formula, space group, functional, bulk elastic modulus [GPa]
Ga₅ZnIr₆, "Immm, no. 71", r2SCAN, 247
NbLi₃O₄, "Pmn2₁, no. 31", r2SCAN, 63
AuInSe2, P-421m, r2SCAN+rVV10, 31
MoCr3B4, Imm2, r2SCAN, 270
IrPTe, "P2₁/c, no. 14", r2SCAN, 154
ordered CaMg₀.₅Zn₀.₅, "Cmcm, no. 63", r2SCAN, 31
SmOBr, "P4/nmm, no. 129", r2SCAN+rVV10, 40
Ir₃WY₂, "P6₃/mmc, no. 194", r2SCAN, 203
Zr4Co3Ge, Pm, r2SCAN, 124
Zr5RuSb3, P63/mcm, r2SCAN, 118
Cu₂Y₃, "P4/mbm, no. 127", r2SCAN, 63
In₃ZrY₁₂, "P4/mmm, no. 123", r2SCAN, 48
Sr6YGa(BO3)6, R-3, r2SCAN, 91
Zr2CoPdCu2In2, P-4m2, r2SCAN, 135
PtRhNiCr, "Pmmm, no. 47", r2SCAN, 212
Pt₃Mn, "P6₃/mmc, no. 194", r2SCAN, 219
Sr2Ru2Si2B, C2/m, r2SCAN, 66
C₂H₆KN₄O₄P, "Fdd2, no. 43", r2SCAN+rVV10, 32
BaNbO₆As, "P2₁/c, no. 14", r2SCAN, 65
ZrTi3Ru4, Pmmm, r2SCAN, 216
Ca₂TeF₂, "I4/mmm, no. 139", r2SCAN, 60
PdNbHf₂, "P4/mmm, no. 123", r2SCAN, 148
Al₅Co₄Nb, "P4/mmm, no. 123", r2SCAN, 173
InBa₂SbTe₅, "Pnma, no. 62", r2SCAN+rVV10, 33
Sn₄TeSe₄, "I4/m, no. 87", r2SCAN+rVV10, 45
AgIrSr₂C, "P4/mmm, no. 123", r2SCAN, 70
Ir₄HfY₂Si₃, "P4̄m2, no. 115", r2SCAN, 182
La₆Sb₂PSe₃, "C2/m, no. 12", r2SCAN+rVV10, 68
Ga₅CuCo₄, "P4/mmm, no. 123", r2SCAN, 169
Ga₄Pd₂CaSr, "Amm2, no. 38", r2SCAN, 55
Pd₂Sc₃, "P4/mbm, no. 127", r2SCAN, 100
Sr4SiP4, P-43n, r2SCAN+rVV10, 55